Simulation summary

orthorhombic Sc4 Se2 Te1 (Cmcm) | r²SCAN | elastic constant C<sub>11</sub>: 127 GPa | elastic constant C<sub>12</sub>: 58.3 GPa | elastic constant C<sub>13</sub>: 55.2 GPa | elastic constant C<sub>22</sub>: 109 GPa | elastic constant C<sub>23</sub>: 65.9 GPa | elastic constant C<sub>33</sub>: 118 GPa
CaNiPdO4 (Imma) | r2SCAN+U (remark: elastically unstable) | elastic constant C<sub>11</sub>: 182 GPa | elastic constant C<sub>12</sub>: 74.6 GPa | elastic constant C<sub>13</sub>: 146 GPa | elastic constant C<sub>22</sub>: 231 GPa | elastic constant C<sub>23</sub>: 135 GPa | elastic constant C<sub>33</sub>: 190 GPa
C12H12Cl3N2Sb (P-1) | r2SCAN+rVV10 | elastic constant C<sub>11</sub>: 49.0 GPa | elastic constant C<sub>12</sub>: 31.8 GPa | elastic constant C<sub>13</sub>: 5.1 GPa | elastic constant C<sub>22</sub>: 35.2 GPa | elastic constant C<sub>23</sub>: 8.8 GPa | elastic constant C<sub>33</sub>: 14.4 GPa
orthorhombic Si3 Sn1 Sr4 (Pmm2) | r²SCAN | elastic constant C<sub>11</sub>: 88.1 GPa | elastic constant C<sub>12</sub>: 24.2 GPa | elastic constant C<sub>13</sub>: 21.6 GPa | elastic constant C<sub>22</sub>: 84.7 GPa | elastic constant C<sub>23</sub>: 25.9 GPa | elastic constant C<sub>33</sub>: 75.4 GPa
orthorhombic F4 Ni1 Sr1 (Cmc2<sub>1</sub>) | r2SCAN+U | elastic constant C<sub>44</sub>: 15.8 GPa | elastic constant C<sub>55</sub>: 47.7 GPa | elastic constant C<sub>66</sub>: 29.4 GPa
ThMn4Al8 (I4/mmm) | r²SCAN | elastic constant C<sub>11</sub>: 240 GPa | elastic constant C<sub>12</sub>: 26.0 GPa | elastic constant C<sub>13</sub>: 38.1 GPa | elastic constant C<sub>33</sub>: 176 GPa | elastic constant C<sub>44</sub>: 68.9 GPa | elastic constant C<sub>66</sub>: 57.9 GPa
monoclinic Ge1 K1 La1 Se4 (P2<sub>1</sub>) | r2SCAN+rVV10 | elastic constant C<sub>44</sub>: 9.9 GPa | elastic constant C<sub>55</sub>: 13.5 GPa | elastic constant C<sub>66</sub>: 12.7 GPa | elastic constant C<sub>15</sub>: -8.3 GPa | elastic constant C<sub>25</sub>: 0.9 GPa | elastic constant C<sub>35</sub>: 2.0 GPa
monoclinic As2 La4 P1 Sb1 (P2/m) | r2SCAN+rVV10 | elastic constant C<sub>11</sub>: 121 GPa | elastic constant C<sub>12</sub>: 36.2 GPa | elastic constant C<sub>13</sub>: 48.7 GPa | elastic constant C<sub>22</sub>: 121 GPa | elastic constant C<sub>23</sub>: 48.8 GPa | elastic constant C<sub>33</sub>: 109 GPa
Fe3Ir (Immm) | r²SCAN | elastic constant C<sub>44</sub>: 58.3 GPa | elastic constant C<sub>55</sub>: 129 GPa | elastic constant C<sub>66</sub>: 141 GPa
hexagonal Ga1 Rh1 Ti1 (P6<sub>3</sub>/mmc) | r²SCAN | elastic constant C<sub>11</sub>: 314 GPa | elastic constant C<sub>12</sub>: 168 GPa | elastic constant C<sub>13</sub>: 87.8 GPa | elastic constant C<sub>33</sub>: 292 GPa | elastic constant C<sub>44</sub>: 32.8 GPa
monoclinic Ir1 La4 Se1 Te2 (P2/m) | r2SCAN+rVV10 | elastic constant C<sub>44</sub>: 44.5 GPa | elastic constant C<sub>55</sub>: 24.8 GPa | elastic constant C<sub>66</sub>: 28.8 GPa | elastic constant C<sub>15</sub>: -0.7 GPa | elastic constant C<sub>25</sub>: 8.2 GPa | elastic constant C<sub>35</sub>: 0.3 GPa
Bi2Hg3S2Cl8 (C2/m) | r2SCAN+rVV10 | elastic constant C<sub>46</sub>: 4.3 GPa
monoclinic Ca2 Ir3 Si5 (C2/c) | r²SCAN | elastic constant C<sub>46</sub>: -13.4 GPa
monoclinic O15 Rb2 Si6 Ti1 (Cc) | r²SCAN | elastic constant C<sub>44</sub>: 38.4 GPa | elastic constant C<sub>55</sub>: 32.6 GPa | elastic constant C<sub>66</sub>: 44.5 GPa | elastic constant C<sub>15</sub>: 3.7 GPa | elastic constant C<sub>25</sub>: -0.1 GPa | elastic constant C<sub>35</sub>: 14.8 GPa
trigonal Al1 In7 Mg4 (P-3m1) | r²SCAN | elastic constant C<sub>11</sub>: 56.2 GPa | elastic constant C<sub>12</sub>: 34.4 GPa | elastic constant C<sub>13</sub>: 45.0 GPa | elastic constant C<sub>33</sub>: 66.4 GPa | elastic constant C<sub>44</sub>: 19.3 GPa | elastic constant C<sub>14</sub>: -0.5 GPa
Mg3Ag2Ga4 (C2/m) | r²SCAN | elastic constant C<sub>11</sub>: 94.7 GPa | elastic constant C<sub>12</sub>: 54.7 GPa | elastic constant C<sub>13</sub>: 58.4 GPa | elastic constant C<sub>22</sub>: 121 GPa | elastic constant C<sub>23</sub>: 47.6 GPa | elastic constant C<sub>33</sub>: 80.6 GPa
tetragonal Fe1 Mn1 Zn6 (P4/mmm) | r²SCAN | elastic constant C<sub>11</sub>: 184 GPa | elastic constant C<sub>12</sub>: 40.0 GPa | elastic constant C<sub>13</sub>: 94.3 GPa | elastic constant C<sub>33</sub>: 140 GPa | elastic constant C<sub>44</sub>: 78.4 GPa | elastic constant C<sub>66</sub>: 40.3 GPa
monoclinic Ni1 P4 V3 (Pm) | r²SCAN | elastic constant C<sub>46</sub>: -13.2 GPa
monoclinic Mg1 O4 V2 (C2/c) | r2SCAN+U | elastic constant C<sub>44</sub>: 93.4 GPa | elastic constant C<sub>55</sub>: 87.2 GPa | elastic constant C<sub>66</sub>: 105 GPa | elastic constant C<sub>15</sub>: 5.9 GPa | elastic constant C<sub>25</sub>: 3.5 GPa | elastic constant C<sub>35</sub>: 1.6 GPa
NaBa4B10O18ClF2 (P21/c) | r²SCAN | elastic constant C<sub>11</sub>: 160 GPa | elastic constant C<sub>12</sub>: 37.6 GPa | elastic constant C<sub>13</sub>: 53.0 GPa | elastic constant C<sub>22</sub>: 129 GPa | elastic constant C<sub>23</sub>: 42.5 GPa | elastic constant C<sub>33</sub>: 164 GPa
monoclinic nickel pyrovanadate (C2/m) | r2SCAN+U | elastic constant C<sub>11</sub>: 198 GPa | elastic constant C<sub>12</sub>: 98.2 GPa | elastic constant C<sub>13</sub>: 113 GPa | elastic constant C<sub>22</sub>: 171 GPa | elastic constant C<sub>23</sub>: 111 GPa | elastic constant C<sub>33</sub>: 213 GPa
cubic Ag1 Cu1 In1 Mg1 (F-43m) | r²SCAN | elastic constant C<sub>11</sub>: 102 GPa | elastic constant C<sub>12</sub>: 78.8 GPa | elastic constant C<sub>44</sub>: 60.6 GPa
Zn2VWO6 (P21/c) | r2SCAN+U | elastic constant C<sub>46</sub>: 5.4 GPa
monoclinic C<sub>13</sub>H<sub>18</sub>N<sub>2</sub>OS (Cc) | r2SCAN+rVV10 | elastic constant C<sub>44</sub>: 5.7 GPa | elastic constant C<sub>55</sub>: 4.6 GPa | elastic constant C<sub>66</sub>: 2.7 GPa | elastic constant C<sub>15</sub>: -1.3 GPa | elastic constant C<sub>25</sub>: 2.0 GPa | elastic constant C<sub>35</sub>: 3.6 GPa
triclinic barium pyrovanadate (P-1) | r²SCAN | elastic constant C<sub>11</sub>: 128 GPa | elastic constant C<sub>12</sub>: 34.7 GPa | elastic constant C<sub>13</sub>: 39.2 GPa | elastic constant C<sub>22</sub>: 104 GPa | elastic constant C<sub>23</sub>: 44.2 GPa | elastic constant C<sub>33</sub>: 99.3 GPa
triclinic C<sub>4</sub>H<sub>16</sub>Br<sub>3</sub>CeO<sub>4</sub> (P-1) | r2SCAN+rVV10 | elastic constant C<sub>45</sub>: 3.4 GPa | elastic constant C<sub>46</sub>: 1.5 GPa | elastic constant C<sub>56</sub>: 1.4 GPa
Mg4Sb2N (I4/mmm) | r²SCAN | elastic constant C<sub>11</sub>: 96.9 GPa | elastic constant C<sub>12</sub>: 58.4 GPa | elastic constant C<sub>13</sub>: 43.4 GPa | elastic constant C<sub>33</sub>: 121 GPa | elastic constant C<sub>44</sub>: 12.5 GPa | elastic constant C<sub>66</sub>: 54.2 GPa
C18H12N6NiS4 (P-1) | r2SCAN+rVV10 | elastic constant C<sub>24</sub>: -3.8 GPa | elastic constant C<sub>25</sub>: 0.1 GPa | elastic constant C<sub>26</sub>: 1.7 GPa | elastic constant C<sub>34</sub>: -0.3 GPa | elastic constant C<sub>35</sub>: 2.0 GPa | elastic constant C<sub>36</sub>: -0.3 GPa
hexagonal Ba4 In5 Sn1 Sr1 (P-6m2) | r²SCAN | elastic constant C<sub>11</sub>: 52.1 GPa | elastic constant C<sub>12</sub>: 19.0 GPa | elastic constant C<sub>13</sub>: 17.6 GPa | elastic constant C<sub>33</sub>: 65.5 GPa | elastic constant C<sub>44</sub>: 14.9 GPa
triclinic As2 O13 V4 (P1) | r²SCAN | elastic constant C<sub>24</sub>: 14.7 GPa | elastic constant C<sub>25</sub>: -7.1 GPa | elastic constant C<sub>26</sub>: -16.3 GPa | elastic constant C<sub>34</sub>: 13.0 GPa | elastic constant C<sub>35</sub>: -10.1 GPa | elastic constant C<sub>36</sub>: 3.4 GPa
rhombohedral strontium nitride (R-3c) | r²SCAN | elastic constant C<sub>11</sub>: 103 GPa | elastic constant C<sub>12</sub>: 50.4 GPa | elastic constant C<sub>13</sub>: 32.9 GPa | elastic constant C<sub>33</sub>: 89.5 GPa | elastic constant C<sub>44</sub>: 25.7 GPa | elastic constant C<sub>14</sub>: 3.9 GPa
TmPdZn (Pnma) | r²SCAN | elastic constant C<sub>44</sub>: 53.3 GPa | elastic constant C<sub>55</sub>: 28.4 GPa | elastic constant C<sub>66</sub>: 44.6 GPa